formula & space group & system & theory & result \\
\hline
TiTaAl6 & C2/m & - & LDA & average DOS within approximately ±0.2 eV of the Fermi level 0.320 states/eV per atom \\
SnPb2CGe2 & I-4m2 & +3.6% shear strain between [001] and [110] & PBEsol & average DOS within approximately ±0.2 eV of the Fermi level 0.293 states/eV per atom; E_strain 3.250 meV per atom; τ 1.115 GPa \\
Ba2ZnCuP2 & P-6m2 & - & HISS & average DOS within approximately ±0.2 eV of the Fermi level 0.288 states/eV per atom; spin polarization ratio near the Fermi energy 11.74 %; highest spin magnetic moment among all atomic sites 0.098 μ_B \\
AgAuSn4 & P4/mmm & - & LDA & average DOS within approximately ±0.2 eV of the Fermi level 0.584 states/eV per atom \\
Ti3S5Se & Cm & - & rVV10 & average DOS within approximately ±0.2 eV of the Fermi level 0.179 states/eV per atom; isotropic shear modulus μ (Hill approximation) 25.69 GPa; E_Hill 63.69 GPa; Poisson's ratio (Voigt–Reuss–Hill average) 0.240 \\
CuGePS & R3m & - & PBEsol+SOC & average DOS within approximately ±0.2 eV of the Fermi level 0.077 states/eV per atom \\
MnCoGa & I4mm & - & r²SCAN & average DOS within approximately ±0.2 eV of the Fermi level 0.177 states/eV per atom; Fermi-surface average of vF 9.299 10⁵ m/s; spin polarization ratio near the Fermi energy 91.34 %; isotropic shear modulus μ (Hill approximation) 72.42 GPa; E_Hill 188.2 GPa; second-order elastic constant C11 211.4 GPa \\
YAu & Cmcm & - & HSE06 & average DOS within approximately ±0.2 eV of the Fermi level 0.650 states/eV per atom; Fermi-surface average of vF 4.023 10⁵ m/s \\
Au5Cd & P-62m & - & LDA & average DOS within approximately ±0.2 eV of the Fermi level 0.274 states/eV per atom \\
TiWSe2Te2 & P3m1 & at the lattice parameters of NbWSe2Te2 & r²SCAN & average DOS within approximately ±0.2 eV of the Fermi level 0.234 states/eV per atom \\
Ru2RhAl3 & Cmmm & - & HSE06 & average DOS within approximately ±0.2 eV of the Fermi level 0.303 states/eV per atom \\
BaCrO3 & Pm-3m & at the lattice parameters of BaMoO3 & r²SCAN-L & average DOS within approximately ±0.2 eV of the Fermi level 0.814 states/eV per atom; spin polarization ratio near the Fermi energy 99.99 %; highest spin magnetic moment among all atomic sites 2.076 μ_B \\
SrPdGe3 & I4mm & - & PBEsol & average DOS within approximately ±0.2 eV of the Fermi level 0.364 states/eV per atom; direction-averaged Drude plasma frequency 5.175 eV; in-plane Drude plasma frequency 5.621 eV; c-axis Drude plasma frequency 4.141 eV; mean ρ0 × λ over crystal directions 15.39 10⁻¹⁶ Ω m²; basal-plane ρλ 13.72 10⁻¹⁶ Ω m² \\
WHfSi2 & P21/m & - & r²SCAN & average DOS within approximately ±0.2 eV of the Fermi level 0.279 states/eV per atom \\
Y3PdIn2Al3 & P-62m & - & LDA & average DOS within approximately ±0.2 eV of the Fermi level 0.301 states/eV per atom \\
V2CSi & Pmn21 & at the lattice parameters of Mo2CSi & HSEsol+SOC & average DOS within approximately ±0.2 eV of the Fermi level 0.358 states/eV per atom \\